Calculated properties

Ca3Cu4Ga4 (I-43m) by r²SCAN → mean Bader basin volume V_Bader of Ca 14.8 Å3, mean Bader basin volume V_Bader of Cu 16.8 Å3, mean Bader basin volume V_Bader of Ga 24.3 Å3
NaMg3AlMo5O20 (P-1, triclinic) by HSE06 → computed electronic band gap 5.18 eV
TaNbSi (Fmmm) by r²SCAN → Nb quadrupolar coupling constant C_Q (absolute value) 24.7 MHz, highest ν_NQR(Nb) 4.05 MHz, V_zz(Si) 4.17 ×10²¹ V/m², EFG asymmetry parameter η at the Si site 0.00
CaMg2AsN (P4/mmm, tetragonal) by r²SCAN → V_zz(N) -3.93 ×10²¹ V/m², EFG asymmetry parameter η at the N site 0.00, N quadrupolar coupling constant C_Q (absolute value) 1.94 MHz, highest ν_NQR(N) 1.46 MHz
Mg5CdS6 (C2/m, monoclinic) by r²SCAN → energy spacing of the two uppermost valence bands 0.41 eV
Au4In3Si (Pmm2) by r²SCAN → ρ × λ (worst axis) 19.2 ×10⁻¹⁶ Ω m²
CsCdMoF6 (Imma) by r²SCAN+U → computed direct band gap 3.27 eV
BaZn2GaAl (I4mm, tetragonal) by r²SCAN → Zn quadrupolar coupling constant C_Q (absolute value) 6.28 MHz, highest ν_NQR(Zn) 1.88 MHz, V_zz(Ga) 1.27 ×10²¹ V/m², EFG asymmetry parameter η at the Ga site 0.00, Ga quadrupolar coupling constant C_Q (absolute value) 5.27 MHz, highest ν_NQR(Ga) 2.64 MHz
K2BiPaO6 (Fm-3m) by r²SCAN shifted to the HSE06 gap → refractive index extrapolated to infinite wavelength 2.06, high-frequency dielectric constant 4.26, refractive index n (λ = 589 nm) 2.15, reciprocal dispersive power 15, absorption threshold for vertical transitions at α = 1 μm⁻¹ 3.52 eV, computed offset of the absorption onset above the band gap 0.40 eV
Mn2Rh5SiB2 (P4/mbm, tetragonal) by r²SCAN → V_zz(Mn) -2.13 ×10²¹ V/m², EFG asymmetry parameter η at the Mn site 0.60, Mn quadrupolar coupling constant C_Q (absolute value) 17.0 MHz, highest ν_NQR(Mn) 4.80 MHz, V_zz(Si) 3.21 ×10²¹ V/m², EFG asymmetry parameter η at the Si site 0.00
Ag2ZnGa2 (Cmc21) by r²SCAN → computed electronic band gap 0.00 eV
BaMg4Si2 (Cmmm) by r²SCAN → mean Bader basin volume V_Bader of Ba 27.0 Å3, mean Bader basin volume V_Bader of Mg 14.8 Å3, mean Bader basin volume V_Bader of Si 39.9 Å3